## orthorhombic InGa₂N₃ (space group Cmc2₁)
r2SCAN+rVV10 results
bulk modulus B: 180 GPa

## trigonal ordered Cd₀.₂Zn₀.₈Te (space group P3m1)
r²SCAN results
bulk modulus B: 47 GPa

## Ti3O5 (space group Cmcm)
r²SCAN results
bulk modulus B: 195 GPa

## rhombohedral Sc₂ZnS (space group R3̄m)
r²SCAN results
bulk modulus B: 84 GPa

## AgZnInTe3 (space group I-42d)
r²SCAN results
bulk modulus B: 44 GPa

## monoclinic Ho₂MgTiO₆ (space group P2₁/c)
r²SCAN results
bulk modulus B: 183 GPa

## CdSbSe2Cl (space group C2/m)
r2SCAN+rVV10 results
bulk modulus B: 34 GPa

## rhombohedral Zr₄BN₃ (space group R3̄m)
r²SCAN results
bulk modulus B: 231 GPa

## NiGe2 (space group Cmce)
r²SCAN results
bulk modulus B: 124 GPa

## rhombohedral ordered Hg₀.₅Zn₀.₅S (space group R3m)
r2SCAN+rVV10 results
bulk modulus B: 69 GPa

## monoclinic SrWN₃ (space group P2₁/c)
r2SCAN+rVV10 results
bulk modulus B: 57 GPa

## Ca3Cr2O7 (space group Cmc21)
r2SCAN+U results
bulk modulus B: 164 GPa

## orthorhombic V₃N₂ (space group Pmn2₁)
r²SCAN results
bulk modulus B: 225 GPa

## SrMnSbF (space group P4/nmm)
r²SCAN results
bulk modulus B: 50 GPa

## orthorhombic TaGa₂ (space group Cmcm)
r²SCAN results
bulk modulus B: 152 GPa

## cubic CuCo₄Se₈ (space group F4̄3m)
r²SCAN results
bulk modulus B: 72 GPa